Simulation summary

Within HSE06, Ti3Te (space group P63/mmc) (remark: doubtful: it includes the strain energy of another functional's geometry) is found to have an energy relative to the Pm-3n structure of 67.27 meV/atom.